{"compound": "perovskite CaTiO3 with 1 Na for Ca and 1 F for O in 8 formula units", "system": "lowest arrangement found, stress-free, space group Pm, pseudocubic axes a ≤ b ≤ c", "method": "DFT-LDA", "remark": "not checked against measurements", "lattice constant a [Å]": 3.762, "lattice constant b [Å]": 3.771, "lattice constant c [Å]": 3.772, "volume per formula unit [Å³]": 53.50}
{"compound": "oxygen-deficient Sc-doped rutile TiO2 (2 Ti-site Sc and 1 O vacancy in 8 f.u.)", "system": "lowest-energy configuration found, (110) film epitaxially strained to SnO2, space group Cm, axes of the ideal rutile cell with a ≤ b", "method": "DFT-LDA", "remark": "not checked against measurements; for one orientation of the dopants; the film keeps a shear from its dopants' order", "lattice constant a [Å]": 4.560, "lattice constant b [Å]": 4.619, "lattice constant c [Å]": 3.194}
{"compound": "GaN with dual cation substitution by Zn (25%) and Ge (25%) in the layered-hexagonal (h-BN-type) phase, layers held planar", "system": "zero stress, one Ga24Zn12Ge12N48 special quasirandom structure (SQS)", "method": "DFT (PBEsol)", "remark": "not checked against measurements", "lattice constant a [Å]": 3.310, "lattice constant c [Å]": 4.743}
{"compound": "As1 In1", "space_group": "F-43m, no. 216", "system": "at a constant hydrostatic pressure of 8 GPa", "method": "r2SCAN meta-GGA", "lattice constant a [Å]": 5.893, "expt.": "As1 In1 (F-43m) at ambient pressure: a = 6.057 Å (300 K)"}
{"compound": "polar orthorhombic (Pca21) Hf0.5Zr0.5O2 with Ca on 3.12% of the cation sites and Ta on 6.25% of the cation sites", "system": "stress-free, one quasi-random Zr15Hf14Ta2CaO64 cell", "method": "r2SCAN+rVV10", "remark": "not checked against measurements", "lattice constant a [Å]": 5.252, "lattice constant b [Å]": 5.037, "lattice constant c [Å]": 5.064}
{"compound": "zinc blende ZnO with Li on 4.17% of the cation sites and compensating vacancies on 2.08% of the O sites", "system": "stress-free, one quasi-random Zn46Li2O47 cell", "method": "r2SCAN meta-GGA", "remark": "not checked against measurements", "lattice constant a [Å]": 4.557}
{"compound": "layered h-Al0.75Sc0.25N (constrained flat) doped with 8.33 cat.% Si and with C on 8.33% of the anion sites", "system": "zero stress, one Al32Sc12Si4C4N44 special quasirandom structure (SQS)", "method": "r2SCAN meta-GGA", "remark": "not checked against measurements", "lattice constant a [Å]": 3.382, "lattice constant c [Å]": 4.308}